First-principles data

compound	symmetry	case	method	calculated largest energy gap near the Fermi level [eV]	calculated highest occupied to lowest unoccupied eigenvalue gap [eV]	total spin magnetic moment of the cell [Bohr magnetons]	maximum local spin moment [Bohr magnetons]
monoclinic Al₂GaScN₄	Pm, No. 6	Zr_Sc, +3% biaxial strain in the (010) plane ({11-20} of the parent hexagonal lattice), 1 in 4 substituted	HSE06 hybrid DFT	2.800	0.363	1	0.174